DFT results

r2SCAN meta-GGA run on reduced-density amorphous InGaZnO4 (ρ = 5.24 g cm⁻³), Ga atom (bonded to 4 O; 3.96 Å from the defect) at interstitial H (charge -1; as a hydroxyl; nearest metals Ga at 2.5 Å, In at 2.6 Å, Zn at 2.8 Å, In at 3.0 Å and In at 3.1 Å) (remark: not checked against measurements; a learned potential made the glass; metals trap two of the electrons, and in HSE06 such forms are almost never as stable as charge +1; without the cell's charged background, about 0.2 eV higher per unit of positive charge; with the core hole its sign may differ) finished: initial-state Ga 1s core-level shift (CLS) from the mean Ga binding energy in the defect-free film = -0.09 eV, defect-induced initial-state shift in the Ga 1s binding energy of the same atom = 0.03 eV